1. InGaZnO4 (amorphous, low density, 5.53 g/cm³), O atom (bonded to 2 In and 3 Zn; to 1 In and 3 Zn without the defect; 3.14 Å from the defect) at interstitial H (charge -1; as H on metal; nearest metals Zn at 1.6 Å, Ga at 2.0 Å, Zn at 3.0 Å, Zn at 3.1 Å and In at 3.2 Å): r²SCAN (remark: not checked against measurements; a learned potential made the glass; usually not the lowest form at this charge; without the cell's charged background, about 0.2 eV higher per unit of positive charge; with the core hole its sign may differ) initial-state O 1s core-level binding energy shift relative to the O average in the defect-free film -0.50 eV, O 1s binding energy shift in the initial-state approximation, relative to the same atom without the defect -0.37 eV
2. amorphous phase of In-Ga-Zn-O with 2:1:1 cation stoichiometry, O atom (bonded to 1 In and 2 Ga; 2.65 Å from the defect) at an O vacancy holding two H (charge 0; as two H on metals; the missing O was bonded to 1 In, 1 Ga and 2 Zn; nearest metals In at 1.9 Å, Ga at 2.0 Å, Zn at 2.1 Å, Zn at 2.2 Å and Zn at 3.6 Å): r²SCAN (remark: not checked against measurements; a learned potential made the glass; with the core hole its sign may differ) initial-state O 1s core-level binding energy shift relative to the O average in the defect-free film -0.07 eV, O 1s binding energy shift in the initial-state approximation, relative to the same atom without the defect -0.16 eV
3. amorphous phase of In-Ga-Zn-O with 1:2:1 cation stoichiometry, O atom (bonded to 2 In and 2 Ga; 2.62 Å from the defect) at interstitial H (charge -1; as H on metal; nearest metals Zn at 1.6 Å, In at 1.9 Å, Ga at 2.8 Å, In at 2.9 Å and In at 2.9 Å): r²SCAN (remark: not checked against measurements; a learned potential made the glass; usually not the lowest form at this charge; without the cell's charged background, about 0.2 eV higher per unit of positive charge; with the core hole its sign may differ) initial-state O 1s core-level binding energy shift relative to the O average in the defect-free film -0.35 eV, O 1s binding energy shift in the initial-state approximation, relative to the same atom without the defect -0.31 eV
4. amorphous In-Ga-Zn oxide (In:Ga:Zn = 2:1:2), O atom (bonded to 2 In, 1 Ga and 1 Zn; 2.58 Å from the defect) at an O vacancy holding two H (charge +2; as one H on metal and a hydroxyl; the missing O was bonded to 1 In, 1 Ga and 2 Zn; nearest metals Zn at 1.8 Å, Zn at 2.0 Å, Ga at 2.2 Å, In at 2.9 Å and Zn at 3.3 Å): r²SCAN (remark: not checked against measurements; a learned potential made the glass; without the cell's charged background, about 0.2 eV higher per unit of positive charge; with the core hole its sign may differ) initial-state O 1s core-level binding energy shift relative to the O average in the defect-free film 0.52 eV, O 1s binding energy shift in the initial-state approximation, relative to the same atom without the defect 0.56 eV
5. amorphous Ga-Zn oxide (Ga:Zn = 1:5), O atom (bonded to 4 Zn; 3.02 Å from the defect) at an O vacancy holding one H (charge -1; as H on metal; the missing O was bonded to 2 Ga and 1 Zn; nearest metals Ga at 1.7 Å, Zn at 1.8 Å, Ga at 2.5 Å, Zn at 3.1 Å and Zn at 3.3 Å): r²SCAN (remark: not checked against measurements; a learned potential made the glass; metals trap two of the electrons, and in HSE06 such forms are almost never as stable as charge +1; without the cell's charged background, about 0.2 eV higher per unit of positive charge; with the core hole its sign may differ) initial-state O 1s core-level binding energy shift relative to the O average in the defect-free film -0.56 eV, O 1s binding energy shift in the initial-state approximation, relative to the same atom without the defect -0.33 eV
6. amorphous phase of In-Ga-Zn-O with 1:3:2 cation stoichiometry, O atom (bonded to 1 In, 1 Ga and 1 Zn; 1.83 Å from the defect) at interstitial H (charge -1; as a hydroxyl; nearest metals Ga at 2.5 Å, Zn at 2.5 Å, Ga at 2.6 Å, In at 3.0 Å and Zn at 3.4 Å): r²SCAN (remark: not checked against measurements; a learned potential made the glass; metals trap two of the electrons, and in HSE06 such forms are almost never as stable as charge +1; without the cell's charged background, about 0.2 eV higher per unit of positive charge; with the core hole its sign may differ) initial-state O 1s core-level binding energy shift relative to the O average in the defect-free film -0.01 eV, O 1s binding energy shift in the initial-state approximation, relative to the same atom without the defect 0.15 eV
7. amorphous phase of In-Ga-Zn-O with 1:1:4 cation stoichiometry, O atom (bonded to 4 Zn; 3.40 Å from the defect) at an O vacancy (charge +2; the missing O was bonded to 1 In, 1 Ga and 2 Zn; nearest metals Zn at 1.7 Å, Zn at 2.1 Å, Ga at 2.3 Å, In at 2.7 Å and Zn at 3.1 Å): r²SCAN (remark: not checked against measurements; a learned potential made the glass; without the cell's charged background, about 0.2 eV higher per unit of positive charge; with the core hole its sign may differ) initial-state O 1s core-level binding energy shift relative to the O average in the defect-free film 0.39 eV, O 1s binding energy shift in the initial-state approximation, relative to the same atom without the defect 0.74 eV
8. amorphous Ga2O3, O atom (bonded to 3 Ga; 2.61 Å from the defect) at an O vacancy holding one H (charge -1; as H on metal; the missing O was bonded to 3 Ga; nearest metals Ga at 1.7 Å, Ga at 1.8 Å, Ga at 2.5 Å, Ga at 3.0 Å and Ga at 3.7 Å): r²SCAN (remark: not checked against measurements; a learned potential made the glass; metals trap two of the electrons, and in HSE06 such forms are almost never as stable as charge +1; without the cell's charged background, about 0.2 eV higher per unit of positive charge; with the core hole its sign may differ) initial-state O 1s core-level binding energy shift relative to the O average in the defect-free film 0.26 eV, O 1s binding energy shift in the initial-state approximation, relative to the same atom without the defect 0.35 eV
9. amorphous InZnO_x (In/Zn = 5/1), O atom (bonded to 4 In; to 5 In without the defect; 3.53 Å from the defect) at an O vacancy holding one H (charge +1; as H on metal; the missing O was bonded to 3 In and 1 Zn; nearest metals In at 2.0 Å, Zn at 2.5 Å, In at 2.6 Å, In at 2.8 Å and In at 3.0 Å): r²SCAN (remark: not checked against measurements; a learned potential made the glass; without the cell's charged background, about 0.2 eV higher per unit of positive charge; with the core hole its sign may differ) initial-state O 1s core-level binding energy shift relative to the O average in the defect-free film 0.01 eV, O 1s binding energy shift in the initial-state approximation, relative to the same atom without the defect 0.01 eV
10. amorphous In-Ga-Zn oxide (In:Ga:Zn = 1:1:2), O atom (bonded to 1 Ga and 2 Zn; to 1 In, 1 Ga and 2 Zn without the defect; 3.55 Å from the defect) at interstitial H (charge -1; as a hydroxyl; nearest metals Zn at 2.4 Å, Ga at 2.6 Å, Ga at 2.7 Å, Zn at 3.0 Å and Ga at 3.0 Å): r²SCAN (remark: not checked against measurements; a learned potential made the glass; metals trap two of the electrons, and in HSE06 such forms are almost never as stable as charge +1; without the cell's charged background, about 0.2 eV higher per unit of positive charge; with the core hole its sign may differ) initial-state O 1s core-level binding energy shift relative to the O average in the defect-free film -0.28 eV, O 1s binding energy shift in the initial-state approximation, relative to the same atom without the defect -0.16 eV
11. amorphous phase of In-Ga-Zn-O with 4:1:1 cation stoichiometry, O atom (bonded to 4 In; 3.01 Å from the defect) at an O vacancy (charge +2; the missing O was bonded to 3 In and 1 Zn; nearest metals In at 2.4 Å, In at 2.4 Å, In at 2.5 Å, Zn at 2.5 Å and Zn at 3.2 Å): r²SCAN (remark: not checked against measurements; a learned potential made the glass; without the cell's charged background, about 0.2 eV higher per unit of positive charge; with the core hole its sign may differ) initial-state O 1s core-level binding energy shift relative to the O average in the defect-free film 0.65 eV, O 1s binding energy shift in the initial-state approximation, relative to the same atom without the defect 0.47 eV
12. amorphous phase of In-Ga-Zn-O with 4:2:3 cation stoichiometry, O atom (bonded to 3 In and 1 Zn; to 2 In and 1 Zn without the defect; 2.99 Å from the defect) at an O vacancy (charge +2; the missing O was bonded to 1 In, 1 Ga and 2 Zn; nearest metals Zn at 2.1 Å, In at 2.5 Å, Ga at 2.6 Å, Zn at 2.7 Å and Zn at 3.5 Å): r²SCAN (remark: not checked against measurements; a learned potential made the glass; includes a lasting rearrangement of the glass; without the cell's charged background, about 0.2 eV higher per unit of positive charge; with the core hole its sign may differ) initial-state O 1s core-level binding energy shift relative to the O average in the defect-free film 0.31 eV, O 1s binding energy shift in the initial-state approximation, relative to the same atom without the defect 0.66 eV
13. amorphous GaZnO_x (Ga/Zn = 1/2), O atom (bonded to 2 Ga and 1 Zn; 3.54 Å from the defect) at interstitial H (charge -1; as a hydroxyl; nearest metals Ga at 2.3 Å, Zn at 2.4 Å, Ga at 2.7 Å, Ga at 2.8 Å and Zn at 2.9 Å): r²SCAN (remark: not checked against measurements; a learned potential made the glass; metals trap two of the electrons, and in HSE06 such forms are almost never as stable as charge +1; without the cell's charged background, about 0.2 eV higher per unit of positive charge; with the core hole its sign may differ) initial-state O 1s core-level binding energy shift relative to the O average in the defect-free film 0.22 eV, O 1s binding energy shift in the initial-state approximation, relative to the same atom without the defect 0.23 eV
14. amorphous phase of In-Ga-Zn-O with 5:1:6 cation stoichiometry, O atom (bonded to 3 In; 3.38 Å from the defect) at interstitial H (charge +1; as a hydroxyl; nearest metals Zn at 2.4 Å, Zn at 2.6 Å, In at 2.7 Å, In at 2.9 Å and Zn at 3.0 Å): r²SCAN (remark: not checked against measurements; a learned potential made the glass; without the cell's charged background, about 0.2 eV higher per unit of positive charge; with the core hole its sign may differ) initial-state O 1s core-level binding energy shift relative to the O average in the defect-free film -0.17 eV, O 1s binding energy shift in the initial-state approximation, relative to the same atom without the defect 0.06 eV
15. amorphous In-Ga-Zn oxide (In:Ga:Zn = 2:1:3), O atom (bonded to 1 In and 3 Zn; to 3 Zn without the defect; 3.84 Å from the defect) at an O vacancy holding one H (charge -1; as H on metal; the missing O was bonded to 1 In, 1 Ga and 2 Zn; nearest metals In at 1.9 Å, Ga at 1.9 Å, Zn at 2.4 Å, Zn at 2.4 Å and Zn at 3.4 Å): r²SCAN (remark: not checked against measurements; a learned potential made the glass; it may ionize in a larger cell; metals trap two of the electrons, and in HSE06 such forms are almost never as stable as charge +1; without the cell's charged background, about 0.2 eV higher per unit of positive charge; with the core hole its sign may differ) initial-state O 1s core-level binding energy shift relative to the O average in the defect-free film 0.11 eV, O 1s binding energy shift in the initial-state approximation, relative to the same atom without the defect 0.26 eV
16. amorphous InGaO_x (In/Ga = 3/1), O atom (bonded to 4 In; 3.44 Å from the defect) at an O vacancy (charge 0; the missing O was bonded to 3 In; nearest metals In at 1.8 Å, In at 2.2 Å, In at 2.3 Å, In at 2.8 Å and Ga at 3.8 Å): r²SCAN (remark: not checked against measurements; a learned potential made the glass; with the core hole its sign may differ) initial-state O 1s core-level binding energy shift relative to the O average in the defect-free film 0.32 eV, O 1s binding energy shift in the initial-state approximation, relative to the same atom without the defect -0.09 eV
17. amorphous InGaO_x (In/Ga = 1/5), O vacancy (charge +2): r²SCAN (remark: not checked against measurements; a learned potential made the glass; without the cell's charged background, about 0.2 eV higher per unit of positive charge; with the core hole its sign may differ; some sites aren't minima in HSE06; some sites include a lasting rearrangement of the glass) mean of 8 per-site averages of the initial-state O 1s XPS binding energy shift for oxygen within 4 Å of the defect, with respect to the same atoms in its absence 0.24 eV, O 1s core-level shift ΔEB in the initial-state approximation, averaged over all O within 4 Å of the defect and referenced to those atoms without the defect (lowest value among 8 sites) 0.08 eV, maximum over 8 defect sites of the mean initial-state O 1s core-level binding-energy shift of O atoms within 4 Å of the defect, relative to the same atoms without the defect 0.37 eV
18. amorphous GaZnO_x (Ga/Zn = 1/1), O atom (bonded to 2 Ga and 1 Zn; to 2 Ga without the defect; 3.07 Å from the defect) at interstitial H (charge -1; as H on metal; nearest metals Zn at 1.6 Å, Ga at 2.6 Å, Zn at 2.6 Å, Zn at 3.0 Å and Ga at 3.1 Å): r²SCAN (remark: not checked against measurements; a learned potential made the glass; usually not the lowest form at this charge; without the cell's charged background, about 0.2 eV higher per unit of positive charge; with the core hole its sign may differ) initial-state O 1s core-level binding energy shift relative to the O average in the defect-free film -0.31 eV, O 1s binding energy shift in the initial-state approximation, relative to the same atom without the defect 0.24 eV
19. amorphous In-Ga-Zn oxide (In:Ga:Zn = 1:3:6), O atom (bonded to 1 In and 2 Ga; 3.48 Å from the defect) at an O vacancy (charge 0; the missing O was bonded to 2 In, 1 Ga and 1 Zn; nearest metals Zn at 1.8 Å, In at 1.8 Å, Ga at 2.3 Å, In at 2.6 Å and Zn at 3.3 Å): r²SCAN (remark: not checked against measurements; a learned potential made the glass; it may ionize in a larger cell; with the core hole its sign may differ) initial-state O 1s core-level binding energy shift relative to the O average in the defect-free film -0.01 eV, O 1s binding energy shift in the initial-state approximation, relative to the same atom without the defect 0.01 eV
20. amorphous phase of In-Ga-Zn-O with 2:3:1 cation stoichiometry, O atom (bonded to 1 In, 1 Ga and 1 Zn; to 1 In, 2 Ga and 1 Zn without the defect; 3.30 Å from the defect) at an O vacancy (charge +2; the missing O was bonded to 2 Ga and 1 Zn; nearest metals Zn at 1.6 Å, Ga at 2.4 Å, Ga at 2.7 Å, Zn at 3.5 Å and Ga at 3.5 Å): r²SCAN (remark: not checked against measurements; a learned potential made the glass; without the cell's charged background, about 0.2 eV higher per unit of positive charge; with the core hole its sign may differ) initial-state O 1s core-level binding energy shift relative to the O average in the defect-free film -0.17 eV, O 1s binding energy shift in the initial-state approximation, relative to the same atom without the defect -0.49 eV
21. amorphous InZnO_x (In/Zn = 2/1), O atom (bonded to 2 In and 2 Zn; 2.89 Å from the defect) at interstitial H (charge +1; as a hydroxyl; nearest metals Zn at 2.7 Å, In at 2.7 Å, In at 2.9 Å, Zn at 3.0 Å and In at 3.2 Å): r²SCAN (remark: not checked against measurements; a learned potential made the glass; without the cell's charged background, about 0.2 eV higher per unit of positive charge; with the core hole its sign may differ) initial-state O 1s core-level binding energy shift relative to the O average in the defect-free film -0.14 eV, O 1s binding energy shift in the initial-state approximation, relative to the same atom without the defect -0.21 eV
22. amorphous In2O3, O atom (bonded to 4 In; 3.89 Å from the defect) at interstitial H (charge +1; as a hydroxyl; nearest metals In at 2.6 Å, In at 2.8 Å, In at 2.9 Å, In at 3.2 Å and In at 3.3 Å): r²SCAN (remark: not checked against measurements; a learned potential made the glass; without the cell's charged background, about 0.2 eV higher per unit of positive charge; with the core hole its sign may differ) initial-state O 1s core-level binding energy shift relative to the O average in the defect-free film 0.61 eV, O 1s binding energy shift in the initial-state approximation, relative to the same atom without the defect -0.04 eV
23. amorphous InGaO_x (In/Ga = 1/2), O atom (bonded to 2 In and 2 Ga; 2.51 Å from the defect) at interstitial H (charge +1; as a hydroxyl; nearest metals Ga at 2.3 Å, In at 2.5 Å, In at 2.5 Å, Ga at 2.7 Å and Ga at 2.9 Å): r²SCAN (remark: not checked against measurements; a learned potential made the glass; without the cell's charged background, about 0.2 eV higher per unit of positive charge; with the core hole its sign may differ) initial-state O 1s core-level binding energy shift relative to the O average in the defect-free film -0.04 eV, O 1s binding energy shift in the initial-state approximation, relative to the same atom without the defect 0.00 eV
24. amorphous HfO2 on amorphous InGaZnO4, model's only O atom bonded to two Ga, one Hf and one In in the amorphous InGaZnO4 in a stack: PBEsol on HSE06 geometries (remark: atoms' shifts narrowly missed their lab check; one small model of the interface) O 1s initial-state CLS with respect to the average line position in the a-InGaZnO4 interior 0.06 eV